tetragonal Pd1 Sb3 Ti2 [P-4m2, #115]; MACE-MPA-0 (machine-learned potential); lowest zone-center optical phonon frequency (negative if imaginary): 24.52 cm⁻¹
rhombohedral At2 Cd1 [R-3m, #166], 0.5 GPa; optB88-vdW; lowest zone-center optical phonon frequency (negative if imaginary): 38.25 cm⁻¹